| formula | space group | system | theory | result |
|---|---|---|---|---|
| Nb2Ta2AsN3 | Pmm2, No. 25 | biaxially strained by +0.8% in the (001) plane | GGA-PBEsol | lowest optical phonon frequency at Γ (imaginary shown as negative) 81.98 cm⁻¹ |
| Cu3Se2 | R32, No. 155 | - | MACE-MPA-0 (machine-learned potential) | lowest optical phonon frequency at Γ (imaginary shown as negative) 86.09 cm⁻¹ |
| Sc3Te2Se | P-3m1, No. 164 | uniaxially strained by -1.5% along [0001] | r²SCAN | lowest optical phonon frequency at Γ (imaginary shown as negative) 97.92 cm⁻¹ |
| PbCd2S2Se | P1, No. 1 | - | PET-OMAD-S (machine-learned potential) | lowest optical phonon frequency at Γ (imaginary shown as negative) 30.10 cm⁻¹ |
| Ir3Co2Ti3 | P-62m, No. 189 | uniaxially strained by -3.6% along [0001] | HSE | lowest optical phonon frequency at Γ (imaginary shown as negative) 84.03 cm⁻¹ |
| HfTi3C2N2 | Cmmm, No. 65 | - | GFN1-xTB (tight binding) | lowest optical phonon frequency at Γ (imaginary shown as negative) 63.76 cm⁻¹ |
| Ga2InP2As | I-4m2, No. 119 | - | r²SCAN | lowest optical phonon frequency at Γ (imaginary shown as negative) 72.56 cm⁻¹; average lattice thermal conductivity at 300 K 35.85 W m⁻¹ K⁻¹; κ_L (⊥ c, 300 K) 39.28 W m⁻¹ K⁻¹; average κ_L at 300 K (isotopically pure) 36.62 W m⁻¹ K⁻¹ |
| CuGa3Sb2Te2 | P-4m2 | - | GGA-PBEsol | lowest optical phonon frequency at Γ (imaginary shown as negative) 45.47 cm⁻¹; average lattice thermal conductivity at 300 K 15.41 W m⁻¹ K⁻¹; κ_L (⊥ c, 300 K) 16.20 W m⁻¹ K⁻¹; average κ_L at 300 K (isotopically pure) 15.76 W m⁻¹ K⁻¹ |
| RbH (rubidium hydride) | P63/mmc, No. 194 | lattice fixed to that of CsH | GGA-PBEsol | lowest optical phonon frequency at Γ (imaginary shown as negative) 42.51 cm⁻¹; relative permittivity ε_r (electronic contribution, averaged over directions) 2.852; orientationally averaged refractive index in the long-wavelength limit 1.689; optical anisotropy Δn (n_e − n_o) 0.018 |
| InAuNiPd | Pmmm, No. 47 | biaxially strained by -3% in the (001) plane | GGA-PBEsol | lowest optical phonon frequency at Γ (imaginary shown as negative) 90.86 cm⁻¹ |
| AlGaCdSSe3 | P1, No. 1 | biaxially strained by -1% in the (001) plane | SevenNet-0 (machine-learned potential) | lowest optical phonon frequency at Γ (imaginary shown as negative) 59.97 cm⁻¹ |
| HfSb2 (hafnium diantimonide) | P4/nmm, No. 129 | - | r²SCAN | lowest optical phonon frequency at Γ (imaginary shown as negative) 53.86 cm⁻¹ |